Calculated properties

Crystal & Symmetry & System & Theory & Surface energy per unit area [J m⁻²] & lab value \\
\hline
K$_{2}$SrIn$_{7}$(100) surface & Cmcm, no. 63 & K$_{2}$SrIn$_{7}$-terminated, with K$_{2}$SrIn$_{7}$ beneath & DFT-r2SCAN & 0.5 & - \\
Y$_{5}$Rh$_{2}$O$_{12}$(100) surface & C2/m, no. 12 & terminated by 2 Y, with 2 O beneath & DFT-r2SCAN & 1.6 & - \\
phosphorus heptabromide(110) surface & Pnma, no. 62 & terminated by half a layer of Br, with half a layer of Br, Br, Br, half a layer of Br, half a layer of Br and P beneath & r2SCAN+rVV10 & 0.2 & - \\
AgMgAlF$_{6}$(0001) surface & P$\bar{3}$1c, no. 163 & terminated by half a layer of Ag, with 3 F beneath & DFT-r2SCAN & 0.4 & - \\
GeSi$_{2}$As$_{3}$(20$\bar{1}$) surface & C2/m, no. 12 & As-terminated, with 2 As beneath & r2SCAN+rVV10 & 0.1 & - \\
SmZnSn(10$\bar{1}$4) surface & P6$_{3}$/mmc, no. 194 & Zn-terminated, with Sn, Sn, Zn and 4 Sm beneath & DFT-r2SCAN & 1.0 & - \\
MgV$_{2}$O$_{4}$(110) surface & I4$_{1}$/a, no. 88 & terminated by half a layer of Mg, with V$_{2}$O$_{4}$, pattern: 1 of 2 that end so beneath & r2SCAN+U & 1.5 & - \\
Bi$_{3}$Mn$_{2}$Sb$_{3}$O$_{14}$(01$\bar{1}$2) surface & R$\bar{3}$m, no. 166 & terminated by half a layer of Bi$_{2}$Sb$_{2}$, with O beneath & r2SCAN+U & 0.8 & - \\
Nb$_{2}$CS MAX phase(0001) surface & - & terminated by half a layer of S, with Nb beneath & DFT-r2SCAN & 1.0 & - \\
LaNi$_{2}$AsN(112) surface & Cmcm, no. 63 & Ni-terminated, with As beneath & DFT-r2SCAN & 0.9 & - \\
bismuth-IV(100) surface & - & Bi-terminated, with 2 Bi beneath & r2SCAN+rVV10 & 0.5 & Bi (phase not stated): mean surface energy = 0.55 J/m² (523 K) \\
ScCo$_{2}$CP(100) surface & Cmcm, no. 63 & ScCo$_{2}$CP-terminated, with ScCo$_{2}$CP beneath & DFT-r2SCAN & 2.2 & - \\
rubidium dihydrogen phosphite(011) surface & P2$_{1}$/c, no. 14 & H-terminated, with H$_{2}$O$_{4}$ beneath & DFT-r2SCAN & 0.2 & - \\
GaRuO$_{4}$(001) surface & P2$_{1}$/c, no. 14 & terminated by 2 O, with GaRu beneath & DFT-r2SCAN & 1.5 & - \\
ScGe$_{3}$(001) surface & Cmcm, no. 63 & ScGe$_{3}$-terminated, with ScGe$_{3}$ beneath & DFT-r2SCAN & 1.1 & - \\
BaLaCuS$_{3}$(001) surface & Pnma, no. 62 & Ba-terminated, with S beneath & DFT-r2SCAN & 0.7 & - \\
K$_{2}$Na$_{2}$IrO$_{4}$(001) surface & P2$_{1}$/c, no. 14 & terminated by half a layer of K, with O, Na$_{2}$O, KIrO, O, O, KIrO, Na$_{2}$O, O and 2 K beneath & DFT-r2SCAN & 0.5 & - \\
C22H24CuN4O4 & P-1 & (111) surface, ending in H over half a plane of H, half a plane of H and NH & r2SCAN+rVV10 & 0.2 & - \\
Ta$_{2}$CrB$_{2}$(201) surface & P4/mbm, no. 127 & B-terminated, with Ta beneath & DFT-r2SCAN & 3.5 & - \\
RbGd$_{2}$CuS$_{4}$(130) surface & Cmcm, no. 63 & terminated by half a layer of Cu, with Rb beneath & DFT-r2SCAN & 0.5 & - \\
praseodymium palladium silicide PrPd₂Si₂ & No. 139 & (001)-oriented surface, a half layer of Pr termination above Si & DFT-r2SCAN & 1.6 & - \\
MgHf$_{2}$Pt$_{2}$(201) surface & P4/mbm, no. 127 & Pt-terminated, with Hf beneath & DFT-r2SCAN & 1.6 & - \\
Yb(H$_{2}$PO$_{2}$)$_{3}$(100) surface & C2/m, no. 12 & H-terminated, with 2 H, H and P beneath & r2SCAN+rVV10 & 0.2 & - \\
YH3 & P63cm & (11-20) surface, ending in half a plane of H over 3 H & DFT-r2SCAN & 0.8 & - \\